Calculated properties

## WMo2TiSe8 (P3m1), +2.4% uniaxial strain along [11-20]
r²SCAN+D3(BJ) results
cell parameter a: 3.344 Å
c-axis lattice parameter: 25.78 Å
theoretical density: 6.918 g/cm³
mean nearest-neighbour distance: 2.527 Å
shortest center-to-vertex distance in the Mo coordination polyhedron: 2.525 Å
maximum first-shell Mo–neighbour separation r_max: 2.547 Å

## Na2SrO2 (P-3m1)
BLYP results
cell volume per atom: 16.1 Å³ per atom

## monoclinic Ag₂Ga₃Y₂ (C2/m, no. 12)
r2SCAN results
cell volume per atom: 20.1 Å³ per atom

## orthorhombic Al₅GaPd₃Ru₃ (Cmm2, no. 35)
r2SCAN results
cell parameter a: 4.298 Å
b lattice parameter: 12.90 Å
c-axis lattice parameter: 5.932 Å
theoretical density: 8.352 g/cm³
mean nearest-neighbour distance: 2.577 Å